First-principles data

At the r²SCAN level, the (111) surface plane of CuLu [No. 63] shows a work function of 3.6 eV.
According to r²SCAN, Hf₇Zn₆N₁₄ [No. 143] has a bulk modulus B0 of 175 GPa.